Compound; Space group; Functional; DOS within ~0.4 eV of EF [states/eV per atom]
L12 TaCo3; Pm-3m; r2SCAN+rVV10; 0.816
Cu8Sn3; C2/m; r2SCAN; 0.289